Calculated properties

[DFT-HSE06] SiO2 on Si0.75Ge0.25(001) strained to the silicon lattice, Si dangling bond (backed by two Si and one Ge, a model of the Pb1 centre) with B in place of the Si near the interface, 1.0 Å into the Si0.75Ge0.25 from interface 1 (remark: one site in one model; one charge is only metastable; this method missed its lab check): 0/-1 CTL relative to the Si0.75Ge0.25 VBM = 0.96 eV
[DFT-HSE06] As substituting for Si, plus added H, near the interface of the HfO2/SiO2 stack on Si0.75Ge0.25(001) strained to Si, 3.1 Å into the Si0.75Ge0.25 from interface 1, the upper (001) face of Si0.75Ge0.25 against SiO2 (remark: one site in one model; a metastable level; the passivant doesn't stay bonded at the defect; this method missed its lab check): +2/+1 CTL relative to the Si0.75Ge0.25 VBM = 0.03 eV
[DFT-r2SCAN] N on Si's site with added H near the interface of pseudomorphic Si0.75Ge0.25 on Si(001), 7.9 Å into the Si0.75Ge0.25 from interface 1 (remark: one site in one model; one charge is only metastable; the passivant doesn't stay bonded at the defect; the same calculation in HSE06 missed its lab check): +1/0 CTL relative to the Si0.75Ge0.25 VBM = -0.53 eV, 0/-1 CTL relative to the Si0.75Ge0.25 VBM = 0.92 eV